DFT results

Ga2Rh3Ba [P6/mmm] / r2SCAN meta-GGA / electric field gradient V_zz at Ga -8.44 ×10²¹ V/m² / EFG asymmetry parameter η at the Ga site 0.00 / abs(C_Q) for Ga 34.9 MHz / highest Ga NQR frequency 17.4 MHz
BiSr2GeS5 [Cmc21] / r2SCAN+rVV10 / electric field gradient V_zz at Bi -28.7 ×10²¹ V/m² / EFG asymmetry parameter η at the Bi site 0.08 / abs(C_Q) for Bi 293 MHz / highest Bi NQR frequency 48.7 MHz / electric field gradient V_zz at Ge -7.30 ×10²¹ V/m² / EFG asymmetry parameter η at the Ge site 0.52
Sc2BaS3 [P-3m1] / r2SCAN meta-GGA / electric field gradient V_zz at Ba -15.6 ×10²¹ V/m² / EFG asymmetry parameter η at the Ba site 0.00 / abs(C_Q) for Ba 88.8 MHz / highest Ba NQR frequency 44.4 MHz / electric field gradient V_zz at Sc 0.26 ×10²¹ V/m² / EFG asymmetry parameter η at the Sc site 0.00
CaCuIn2 [Cmcm] / r2SCAN meta-GGA / electric field gradient V_zz at Ca 1.51 ×10²¹ V/m² / EFG asymmetry parameter η at the Ca site 0.69 / abs(C_Q) for Ca 1.49 MHz / highest Ca NQR frequency 0.302 MHz / electric field gradient V_zz at Cu -1.29 ×10²¹ V/m² / EFG asymmetry parameter η at the Cu site 0.70
V3Mg2O8 [P63mc] / r2SCAN+U / electric field gradient V_zz at V 7.36 ×10²¹ V/m² / EFG asymmetry parameter η at the V site 0.89 / abs(C_Q) for V 9.25 MHz / highest V NQR frequency 1.82 MHz
TaNi12Sn3 [P4/mmm] / r2SCAN meta-GGA / electric field gradient V_zz at Ta 5.30 ×10²¹ V/m² / EFG asymmetry parameter η at the Ta site 0.00 / abs(C_Q) for Ta 406 MHz / highest Ta NQR frequency 87.0 MHz
AgK2As [Cmcm] / r2SCAN+rVV10 / electric field gradient V_zz at As -6.84 ×10²¹ V/m² / EFG asymmetry parameter η at the As site 0.72 / abs(C_Q) for As 51.4 MHz / highest As NQR frequency 27.8 MHz
Ba3YFe2O8 [P-3m1] / r2SCAN+U / electric field gradient V_zz at Y -5.64 ×10²¹ V/m² / EFG asymmetry parameter η at the Y site 0.00 / electric field gradient V_zz at Fe -6.37 ×10²¹ V/m² / EFG asymmetry parameter η at the Fe site 0.00
Ba2GaAsP [Pmmn] / r2SCAN+rVV10 / electric field gradient V_zz at Ba -1.87 ×10²¹ V/m² / EFG asymmetry parameter η at the Ba site 0.21 / abs(C_Q) for Ba 10.7 MHz / highest Ba NQR frequency 5.38 MHz / electric field gradient V_zz at Ga 6.27 ×10²¹ V/m² / EFG asymmetry parameter η at the Ga site 0.97
TaNi7P2 [I4/mmm] / r2SCAN meta-GGA / electric field gradient V_zz at Ta 4.80 ×10²¹ V/m² / EFG asymmetry parameter η at the Ta site 0.00 / abs(C_Q) for Ta 368 MHz / highest Ta NQR frequency 78.8 MHz / electric field gradient V_zz at P 2.61 ×10²¹ V/m² / EFG asymmetry parameter η at the P site 0.00
RaP2F12 [P1] / r2SCAN+rVV10 / electric field gradient V_zz at Ra 11.5 ×10²¹ V/m² / EFG asymmetry parameter η at the Ra site 0.46
Fr2Cu2HfSe4 [C222] / r2SCAN+rVV10 / electric field gradient V_zz at Fr -14.9 ×10²¹ V/m² / EFG asymmetry parameter η at the Fr site 0.02 / electric field gradient V_zz at Hf 9.90 ×10²¹ V/m² / EFG asymmetry parameter η at the Hf site 0.05 / abs(C_Q) for Hf 807 MHz / highest Hf NQR frequency 173 MHz